DFT results

We ran r2SCAN ΔSCF on r2SCAN+rVV10 geometries on a C atom (bonded to 3 H and S) of intact adsorbed MeSH on dried amorphous SiO2, with strained, exposed Si and 1.4 free OH per nm² (coverage 0.69 per nm²) (remark: its lab check passed, but had no case like this; one small patch, and a learned potential made the glass; the surface is metastable, as it has a lower form) and found that its EB(C 1s) (adsorbate-free surface E_vac = 0, calibrated to one experimental line) is 292.21 eV.